DFT (PBE) predicts that Ta$_{3}$NbC$_{4}$ [#166] (+1.5% isotropic strain within the (0001) plane) has a density of states within about 0.2 eV of the Fermi energy of 0.341 states/eV per atom. RPBE predicts that Hg$_{2}$AsI [#160] (remark: doubtful: it relaxed to a cell whose proportions differ from the given one's by over 8%) has a density of states within about 0.2 eV of the Fermi energy of 0.048 states/eV per atom. revPBE predicts that AgBi$_{2}$ [#166] (constrained to the AgIn$_{2}$ lattice) has a density of states within about 0.2 eV of the Fermi energy of 0.406 states/eV per atom and an average Fermi velocity of 12.16 10⁵ m/s. DFT (LDA) predicts that RuCoNiSi$_{6}$ [#156] (+1.5% (0001) biaxial strain, out-of-plane dimension fixed) has a density of states within about 0.2 eV of the Fermi energy of 0.392 states/eV per atom. DFT (r2SCAN) predicts that hexagonal close-packed palladium has a density of states within about 0.2 eV of the Fermi energy of 2.189 states/eV per atom. DFT (PBEsol) predicts that CoPt2Cu [P2/m] has a density of states within about 0.2 eV of the Fermi energy of 1.200 states/eV per atom, an average Fermi velocity of 2.888 10⁵ m/s, a DOS spin polarization near E$_{F}$ of -66.76 % and a highest spin magnetic moment among all atomic sites of 1.849 μB. DFT (PBE) gives AuCuHg$_{2}$Si$_{2}$ [#22] (under 5 GPa pressure) a density of states within about 0.2 eV of the Fermi energy of 0.350 states/eV per atom. AM05 gives Ni$_{3}$Sn$_{4}$ [#12] (-0.5% isotropic strain within the (001) plane) a density of states within about 0.2 eV of the Fermi energy of 0.402 states/eV per atom. PW91 gives AuSn3 [I4/mmm] (on the lattice of AuIn3) a density of states within about 0.2 eV of the Fermi energy of 0.419 states/eV per atom and an average Fermi velocity of 11.68 10⁵ m/s. DFT (LDA) predicts that cobalt monoboride [#62] (+0.8% isotropic strain within the (001) plane) (remark: doubtful) has a density of states within about 0.2 eV of the Fermi energy of 0.175 states/eV per atom. vdW-DF-cx gives a free-standing 2D crystal of Fe$_{2}$SbCl (constrained to the Fe$_{2}$AsCl lattice) a density of states within about 0.2 eV of the Fermi energy of 0.404 states/eV per atom, a DOS spin polarization near E$_{F}$ of 36.28 % and a highest spin magnetic moment among all atomic sites of 2.392 μB. DFT (PBE) gives titanium nitride (constrained to the HfN lattice) a density of states within about 0.2 eV of the Fermi energy of 0.546 states/eV per atom and an average Fermi velocity of 5.776 10⁵ m/s.